- monoclinic zirconia (P2$_{1}$/c), Sc$_{\mathrm{Zr}}$–Nb$_{\mathrm{Zr}}$ complex, charge state -1, total spin 1/2, approximate point group C1: hybrid DFT (HSE06) sum of Nb atomic spin populations 0.77 electrons, sum of O atomic spin populations 0.18 electrons, sum of Sc atomic spin populations 0.00 electrons, sum of Zr atomic spin populations 0.04 electrons